DFT results

## rhodium monosilicide (Pnma), Br interstitial (Br_i), most stable site, Br takes a site of Si and pushes that atom out, Br next to 6 Rh and 4 Si, host Si displaced off the lattice sites
r²SCAN results
vibrational energy ħω of Br in the fixed host (lowest of three modes): 20 meV
vibrational energy ħω of Br in the fixed host (middle of three modes): 23 meV
vibrational energy ħω of Br in the fixed host (highest of three modes): 24 meV

## zirconium(III) nitride (Fm-3m), diffusion of interstitial Br, at rest Br takes a site of N and pushes that atom out, at the highest saddle for diffusion in three dimensions, Br next to 4 N and 4 Zr, host N displaced off the lattice sites
r²SCAN results
vibrational energy ħω of Br in the fixed host (lower of two modes across the path): 42 meV
vibrational energy ħω of Br in the fixed host (higher of two modes across the path): 42 meV

## Ru2Al3 (I4/mmm), Br interstitial (Br_i), most stable site, Br next to 2 Al and 4 Ru, host Al displaced off the lattice sites
r²SCAN results
vibrational energy ħω of Br in the fixed host (lowest of three modes): 31 meV
vibrational energy ħω of Br in the fixed host (middle of three modes): 33 meV
vibrational energy ħω of Br in the fixed host (highest of three modes): 35 meV

## trinickel aluminide (Pm-3m), bound Br–vacancy pair, with the vacancy on the Al site,, Br next to 12 Ni
r²SCAN results
remark: run without spin, though r2SCAN would give the crystal moments
vibrational energy ħω of Br in the fixed host (lowest of three modes): 11 meV
vibrational energy ħω of Br in the fixed host (middle of three modes): 11 meV
vibrational energy ħω of Br in the fixed host (highest of three modes): 11 meV